First-principles data

compound	space group	case	theory	remark	result
β-Ga2O3	C2/m	Zn on Ga's site next to a vacancy of O, charge 0, spin 1/2, on the O site with 3 Ga at a mean 1.91 Å and the Ga site with 6 O at a mean 2.00 Å, about C1 symmetry, nucleus: O with 3 Ga at 1.88 to 2.03 Å and 1 Zn at 2.16 Å, 4.27 Å from the atom with the most spin	hybrid DFT (HSE06)	this charge is never the stable one	¹⁷O principal hyperfine coupling constant (smallest in magnitude) -16.1 MHz; ¹⁷O principal hyperfine coupling constant (middle by magnitude) -16.3 MHz; ¹⁷O principal hyperfine coupling constant (largest in magnitude) -22.0 MHz; A_iso^core(¹⁷O) 1.09 MHz
B-doped silica glass with B/Si = 4/15 (simulated as Si30B8O72)	-	reaction Si-O + H2 → Si-H + H-O of one molecule with one Si-O bond, at one 1.63 Å bond picked for a low transition state and for a low product, with the attacked Si bonded to 4 O, and the leaving O to 1 B and 1 Si at an angle of 137° to the bond	r2SCAN+rVV10	the glass is a bond-switching model	ΔZPE of the pre-reaction complex (vs. free molecule + bare glass) 0.11 eV; ΔE_ZPE at the TS (vs. free gas + empty glass) 0.11 eV; ΔE_ZPE for the reaction (starting from the free gas and the empty glass) 0.28 eV
HBr on p(2×2)-O/Pt(111), 0.25 ML O in fcc hollows	-	coverage 0.94 per nm², intact	r2SCAN+rVV10	at best metastable, as a reacted form is lower in r2SCAN+rVV10	net Bader charge of the adsorbate 0.17 e; adsorbate-induced work-function shift, Δφ -0.47 eV
zinc-blende ZnS	-	Al_Zn-Va_S complex, in its lowest form at each charge	DD-r2SCAN	the pair may not be bound; not checked against measurements	(+3/+1) CTL above the VBM 1.27 eV; pressure coefficient of the (+3/+1) transition level relative to the valence band maximum -111 meV/GPa; pressure coefficient of the (+3/+1) transition level relative to the conduction band, as depth below the CBM 172 meV/GPa
reaction 5 Ti(CH3)2Cp2(g) + 3 SiH3CH3(g) → Ti5Si3(s) + 10 CpH(g) + 13/2 C2H4(g) + 6 H2(g)	-	-	CCSD(T) with measured sublimation enthalpies and rev-vdW-DF2's formation energy of the solid	-	ΔH_298K for the reaction 10.08 eV
w-Zn0.67Mg0.33O with 4.17% Ge and 4.17% compensating vacancies on the cation sublattice	-	stress-free, one quasi-random Zn28Mg16Ge2O48 cell, single domain	DFT-LDA	not checked against measurements	C11 189 GPa; C12 111 GPa; C13 94 GPa; C33 157 GPa; C44 40 GPa
otherwise hydrogen-terminated diamond(110)	-	reaction H(g) + CH3* → CH2* + H2(g) (abstraction by a radical) at a surface C atom, a neighbouring C bears H, 1.07 nm² cell	transition-state theory on RPBE//r2SCAN+rVV10	r2SCAN+rVV10 missed its lab check on barriers	lg(r/s⁻¹) per free surface site, gas → TS, 1 Torr, 700 °C 4.4; lg(r/s⁻¹) per free surface site, gas → TS, 1 Torr, 900 °C 4.5; lg(r/s⁻¹) per free surface site, gas → TS, 1 Torr, 1100 °C 4.6
2H-AlN	-	As_i defect, neutral, 1 unpaired electron, 1e20 defects/cm³	HSE06 (partly with r2SCAN force constants) + T-matrix and Boltzmann transport	the same calculation in r2SCAN missed its lab check; leaves out scattering by the defect's spin or reorientation	κL (⊥ c, 300 K) 98.9 W m-1 K-1; lattice thermal conductivity along the c axis at 300 K 103 W m-1 K-1